crystal & symmetry & system & functional & defect formation enthalpy ΔH$_f$ [eV] \\
\hline
RaMnTeO$_6$ & P312 & neutral native Ra interstitial (Ra$_\text{i}$), pure-element reservoirs, 27-atom supercell & r2SCAN meta-GGA & 0.62 \\